Calculated properties

PBEsol gives Mn substituting for Ag in NaAg3TiTe4 (P-43m) (1 in 12) an energy of substitution of 0.71 eV.

revTPSS predicts that arsenic substituting for tellurium (As<sub>Te</sub>) in PbCdSeTe (#160) (site fraction 1/7) (remark: doubtful: it includes the strain energy of another functional's geometry) has an energy of substitution of 1.62 eV.

PBEsol predicts that indium substituting for gallium (In<sub>Ga</sub>) (site 2 of 3) in Ga<sub>2</sub>AlSb<sub>3</sub> (#25) (site fraction 1/8) has an energy of substitution of 0.18 eV.

HSE06 predicts that copper substituting for scandium (Cu<sub>Sc</sub>) in B1 ScS (site fraction 1/16) (remark: doubtful) has an energy of substitution of 2.26 eV.

r2SCAN predicts that rhenium substituting for mercury (Re<sub>Hg</sub>) in zinc-blende HgSe (site fraction 1/16) (remark: doubtful) has an energy of substitution of 2.50 eV.

HSE06 gives silicon substituting for phosphorus (Si<sub>P</sub>) (next to 4 Ga) in InGa<sub>2</sub>P<sub>2</sub>Sb (#44) (site fraction 1/10) an energy of substitution of 1.28 eV.

rSCAN gives tantalum substituting for tungsten (Ta<sub>W</sub>) (site 1 of 2) in W<sub>2</sub>Ru<sub>5</sub>Co (#38) (site fraction 1/8) (remark: doubtful: it includes the strain energy of another functional's geometry) an energy of substitution of -0.45 eV.

LDA gives Hf substituting for Ta in TaCuGa2 (P4/mmm) (1 in 8) (remark: doubtful: it includes the strain energy of another functional's geometry) an energy of substitution of -0.99 eV.

MACE-MPA-0 (machine-learned potential) predicts that nickel substituting for aluminum (Ni<sub>Al</sub>) (8-fold site) in Pd<sub>5</sub>Al<sub>3</sub> (#55) (site fraction 1/12) has an energy of substitution of 1.97 eV.

PET-MAD-S 1.6 (machine-learned potential) predicts that antimony substituting for tellurium (Sb<sub>Te</sub>) in Hg<sub>3</sub>Se<sub>2</sub>Te (#9) (site fraction 1/6) has an energy of substitution of 0.95 eV.

SCAN+rVV10 gives antimony substituting for tellurium (Sb<sub>Te</sub>) (site 2 of 4) in Hf<sub>4</sub>ZrSe<sub>6</sub>Te<sub>4</sub> (#156) (site fraction 1/12) (remark: doubtful: it includes the strain energy of another functional's geometry) an energy of substitution of 1.54 eV.

LDA gives iridium substituting for lead (Ir<sub>Pb</sub>) in massicot (PbO) (site fraction 1/16) (remark: doubtful: it includes the strain energy of another functional's geometry) an energy of substitution of 3.86 eV.

PBEsol predicts that indium substituting for silicon (In<sub>Si</sub>) (next to 4 Si and 4 Zr) in ZrSi<sub>2</sub> (#15) (site fraction 1/20) has an energy of substitution of 0.81 eV.

HSE06 predicts that Ga substituting for Co in V2Mn3CoSi2 (R3m) (1 in 4) has an energy of substitution of 2.27 eV.

r2SCAN+rVV10 predicts that gallium substituting for cadmium (Ga<sub>Cd</sub>) in wurtz-stannite Ag<sub>2</sub>CdSiS<sub>4</sub> (site fraction 1/4) has an energy of substitution of 1.29 eV.

PBEsol predicts that Ga substituting for Al in Mg3ZnAl3 (P63/m) (1 in 12) has an energy of substitution of -0.18 eV.

PBEsol predicts that Sr substituting for Y in BaYSe2F (P4/mmm) (1 in 8) (remark: doubtful) has an energy of substitution of 2.20 eV.

LDA predicts that iron substituting for aluminum (Fe<sub>Al</sub>) (site 2 of 2) in In<sub>3</sub>AlAs<sub>4</sub> (#8) (site fraction 1/6) (remark: doubtful: it includes the strain energy of another functional's geometry) has an energy of substitution of 2.66 eV.

HSE06 predicts that rhodium substituting for palladium (Rh<sub>Pd</sub>) in LaPd<sub>2</sub>F<sub>8</sub> (#12) (site fraction 1/6) (remark: doubtful: the cells may be in different spin or electronic states, so their differences needn't come from the stated change) has an energy of substitution of -2.40 eV.

rVV10 gives antimony substituting for sulfur (Sb<sub>S</sub>) in Hf<sub>3</sub>SSe<sub>3</sub>Te<sub>2</sub> (#156) (site fraction 1/4) an energy of substitution of 2.90 eV.

PBEsol predicts that platinum substituting for silver (Pt<sub>Ag</sub>) in AgCu<sub>4</sub>Bi (#216) (site fraction 1/4) (remark: doubtful) has an energy of substitution of -0.21 eV.

SevenNet-0 (machine-learned potential) predicts that silicon substituting for germanium (Si<sub>Ge</sub>) in GeS<sub>2</sub> (#122) (site fraction 1/16) has an energy of substitution of -0.96 eV.

SevenNet-l3i5 (machine-learned potential) predicts that antimony substituting for silicon (Sb<sub>Si</sub>) in B2 RuSi (site fraction 1/16) has an energy of substitution of 2.40 eV.

r2SCAN gives antimony substituting for mercury (Sb<sub>Hg</sub>) in Hg<sub>2</sub>Zn<sub>5</sub>Se<sub>7</sub> (#44) (site fraction 1/4) an energy of substitution of 1.91 eV.